amorphous InGaZnO₄ generated with a cooling rate of 270 K/ps, O atom (neighbours Zn at 2.01 Å (which has 4 O), Zn at 2.03 Å (4 O), Zn at 2.03 Å (4 O), In at 2.06 Å (5 O)), defect-free, quenched sample 5, 1 eV broadening, energy scale calibrated to ZnO's measured peak / LAK with a full core hole on r2SCAN geometries (remark: not checked against measurements; a learned potential made the glass) / peak cross-section of the O K-edge absorption (1st of 4 peaks) 0.86 Mb / peak cross-section of the O K-edge absorption (2nd of 4 peaks) 0.84 Mb / peak cross-section of the O K-edge absorption (3rd of 4 peaks) 0.80 Mb / peak cross-section of the O K-edge absorption (4th of 4 peaks) 0.39 Mb
amorphous mixed oxide of indium, gallium and zinc in the atomic proportions 1:1:2, O atom (neighbours Ga at 1.93 Å (which has 3 O), Zn at 1.96 Å (4 O), In at 2.13 Å (5 O), Zn at 2.25 Å (5 O); 3.06 Å from the defect) at an O vacancy (charge 0; the missing O was bonded to 2 Ga and 1 Zn; nearest metals Ga at 1.5 Å, Ga at 1.7 Å, Zn at 2.0 Å, Zn at 3.5 Å and Ga at 3.6 Å), 1 eV broadening, energy scale calibrated to ZnO's measured peak / r2SCAN with a full core hole (remark: not checked against measurements; a learned potential made the glass) / peak cross-section of the O K-edge absorption (1st of 3 peaks) 0.86 Mb / peak cross-section of the O K-edge absorption (2nd of 3 peaks) 0.95 Mb / peak cross-section of the O K-edge absorption (3rd of 3 peaks) 0.44 Mb
amorphous In-Ga-Zn oxide (In:Ga:Zn = 1:4:1), O atom (neighbours Ga at 1.87 Å (which has 4 O), Ga at 1.92 Å (4 O), Ga at 2.12 Å (5 O); 3.95 Å from the defect) at an O vacancy (charge +2; the missing O was bonded to 1 In and 2 Ga; nearest metals Ga at 2.4 Å, In at 2.5 Å, Ga at 2.9 Å, Ga at 2.9 Å and Ga at 3.3 Å), 1 eV broadening, energy scale calibrated to ZnO's measured peak / r2SCAN with a full core hole (remark: not checked against measurements; a learned potential made the glass) / peak cross-section of the O K-edge absorption (1st of 3 peaks) 1.00 Mb / peak cross-section of the O K-edge absorption (2nd of 3 peaks) 0.77 Mb / peak cross-section of the O K-edge absorption (3rd of 3 peaks) 0.75 Mb
amorphous In-Zn oxide (In:Zn = 5:1), O atom (neighbours In at 2.12 Å (which has 6 O), In at 2.15 Å (5 O), In at 2.18 Å (6 O)), defect-free, quenched sample 1, 1 eV broadening, energy scale calibrated to ZnO's measured peak / r2SCAN with a full core hole (remark: not checked against measurements; a learned potential made the glass) / peak cross-section of the O K-edge absorption (1st of 3 peaks) 1.10 Mb / peak cross-section of the O K-edge absorption (2nd of 3 peaks) 0.69 Mb / peak cross-section of the O K-edge absorption (3rd of 3 peaks) 0.67 Mb
amorphous In-Ga-O with In:Ga = 2:1, O atom (neighbours In at 2.06 Å (which has 6 O), In at 2.11 Å (5 O), In at 2.13 Å (7 O)), defect-free, quenched sample 3, 1 eV broadening, energy scale calibrated to ZnO's measured peak / r2SCAN with half a core hole (remark: not checked against measurements; a learned potential made the glass) / peak cross-section of the O K-edge absorption (1st of 2 peaks) 1.14 Mb / peak cross-section of the O K-edge absorption (2nd of 2 peaks) 0.95 Mb
amorphous Ga-Zn-O with Ga:Zn = 2:1, O atom (neighbours Ga at 1.88 Å (which has 4 O), Ga at 1.90 Å (4 O), Ga at 1.94 Å (4 O)), defect-free, quenched sample 6, 1 eV broadening, energy scale calibrated to ZnO's measured peak / LAK with a full core hole on r2SCAN geometries (remark: not checked against measurements; a learned potential made the glass) / peak cross-section of the O K-edge absorption (the only peak) 1.40 Mb
amorphous In-Ga-O with In:Ga = 1:5, O atom (neighbours Ga at 1.84 Å (which has 4 O), Ga at 1.84 Å (4 O), Ga at 2.08 Å (5 O)), defect-free, quenched sample 8, 1 eV broadening, energy scale calibrated to ZnO's measured peak / LAK with a full core hole on r2SCAN geometries (remark: not checked against measurements; a learned potential made the glass) / peak cross-section of the O K-edge absorption (1st of 3 peaks) 1.19 Mb / peak cross-section of the O K-edge absorption (2nd of 3 peaks) 0.83 Mb / peak cross-section of the O K-edge absorption (3rd of 3 peaks) 0.43 Mb
amorphous mixed oxide of indium, gallium and zinc in the atomic proportions 2:1:1, O atom (of a hydroxyl; neighbours Ga at 1.98 Å (which has 4 O), Zn at 2.26 Å (5 O), In at 2.28 Å (6 O); H at 1.016 Å; 1.02 Å from the defect) at interstitial H (charge +1; as a hydroxyl; nearest metals Ga at 2.3 Å, Zn at 2.5 Å, In at 2.7 Å, Ga at 2.7 Å and Zn at 2.8 Å), 1 eV broadening, energy scale calibrated to ZnO's measured peak / r2SCAN with half a core hole (remark: not checked against measurements; a learned potential made the glass) / peak cross-section of the O K-edge absorption (1st of 2 peaks) 1.27 Mb / peak cross-section of the O K-edge absorption (2nd of 2 peaks) 1.18 Mb
amorphous Ga-Zn oxide (Ga:Zn = 1:5), O atom (neighbours Zn at 1.87 Å (which has 4 O), Zn at 1.91 Å (4 O), Zn at 1.93 Å (4 O)), defect-free, quenched sample 2, 1 eV broadening, energy scale calibrated to ZnO's measured peak / LAK with a full core hole on r2SCAN geometries (remark: not checked against measurements; a learned potential made the glass) / peak cross-section of the O K-edge absorption (1st of 3 peaks) 0.75 Mb / peak cross-section of the O K-edge absorption (2nd of 3 peaks) 1.04 Mb / peak cross-section of the O K-edge absorption (3rd of 3 peaks) 0.45 Mb
amorphous mixed oxide of indium, gallium and zinc in the atomic proportions 5:1:6, O atom (neighbours Ga at 1.83 Å (which has 4 O), Zn at 1.98 Å (5 O), In at 2.14 Å (6 O), Zn at 2.35 Å (5 O)), defect-free, quenched sample 5, 1 eV broadening, energy scale calibrated to ZnO's measured peak / LAK with a full core hole on r2SCAN geometries (remark: not checked against measurements; a learned potential made the glass) / peak cross-section of the O K-edge absorption (1st of 2 peaks) 0.95 Mb / peak cross-section of the O K-edge absorption (2nd of 2 peaks) 1.13 Mb
amorphous Ga-Zn oxide (Ga:Zn = 5:1), O atom (neighbours Ga at 1.80 Å (which has 4 O), Ga at 1.87 Å (4 O), Ga at 2.17 Å (5 O)), defect-free, quenched sample 5, 1 eV broadening, energy scale calibrated to ZnO's measured peak / LAK with a full core hole on r2SCAN geometries (remark: not checked against measurements; a learned potential made the glass) / peak cross-section of the O K-edge absorption (1st of 4 peaks) 1.11 Mb / peak cross-section of the O K-edge absorption (2nd of 4 peaks) 0.75 Mb / peak cross-section of the O K-edge absorption (3rd of 4 peaks) 0.80 Mb / peak cross-section of the O K-edge absorption (4th of 4 peaks) 0.43 Mb
amorphous mixed oxide of indium, gallium and zinc in the atomic proportions 1:3:2, O atom (of a hydroxyl; neighbours Ga at 1.88 Å (which has 4 O), In at 2.14 Å (5 O); H at 1.007 Å; 1.01 Å from the defect) at interstitial H (charge +1; as a hydroxyl; nearest metals Ga at 2.4 Å, In at 2.7 Å, In at 2.7 Å, Ga at 3.0 Å and Zn at 3.3 Å), 1 eV broadening, energy scale calibrated to ZnO's measured peak / r2SCAN with half a core hole (remark: not checked against measurements; a learned potential made the glass) / peak cross-section of the O K-edge absorption (the only peak) 1.48 Mb
amorphous Ga-Zn-O with Ga:Zn = 1:1, O atom (neighbours Ga at 1.81 Å (which has 4 O), Ga at 1.82 Å (4 O), Zn at 2.03 Å (5 O)), defect-free, quenched sample 5, 1 eV broadening, energy scale calibrated to ZnO's measured peak / LAK with a full core hole on r2SCAN geometries (remark: not checked against measurements; a learned potential made the glass) / peak cross-section of the O K-edge absorption (the only peak) 1.08 Mb
amorphous mixed oxide of indium, gallium and zinc in the atomic proportions 3:2:1, O atom (neighbours Zn at 1.95 Å (which has 5 O), In at 2.15 Å (5 O), In at 2.17 Å (5 O), In at 2.22 Å (6 O)), defect-free, quenched sample 8, 1 eV broadening, energy scale calibrated to ZnO's measured peak / LAK with a full core hole on r2SCAN geometries (remark: not checked against measurements; a learned potential made the glass) / peak cross-section of the O K-edge absorption (1st of 2 peaks) 1.08 Mb / peak cross-section of the O K-edge absorption (2nd of 2 peaks) 0.89 Mb
amorphous In-Zn-O with In:Zn = 1:2, O atom (of a hydroxyl; neighbours Zn at 1.88 Å (which has 4 O), In at 2.13 Å (5 O); H at 1.016 Å; 1.02 Å from the defect) at interstitial H (charge +1; as a hydroxyl; nearest metals Zn at 2.3 Å, In at 2.7 Å, Zn at 2.8 Å, In at 2.9 Å and Zn at 3.0 Å), 1 eV broadening, energy scale calibrated to ZnO's measured peak / LAK with a full core hole on r2SCAN geometries (remark: not checked against measurements; a learned potential made the glass; includes a lasting rearrangement of the glass) / peak cross-section of the O K-edge absorption (1st of 3 peaks) 0.76 Mb / peak cross-section of the O K-edge absorption (2nd of 3 peaks) 1.15 Mb / peak cross-section of the O K-edge absorption (3rd of 3 peaks) 0.54 Mb
amorphous In-Zn oxide (In:Zn = 1:5), O atom (of a hydroxyl; neighbours Zn at 1.97 Å (which has 5 O), Zn at 2.05 Å (5 O), Zn at 2.09 Å (5 O); H at 0.969 Å; 0.97 Å from the defect) at interstitial H (charge +1; as a hydroxyl; nearest metals Zn at 2.4 Å, Zn at 2.5 Å, Zn at 2.5 Å, Zn at 2.6 Å and Zn at 2.6 Å), 1 eV broadening, energy scale calibrated to ZnO's measured peak / r2SCAN with a full core hole (remark: not checked against measurements; a learned potential made the glass; includes a lasting rearrangement of the glass) / peak cross-section of the O K-edge absorption (the only peak) 1.43 Mb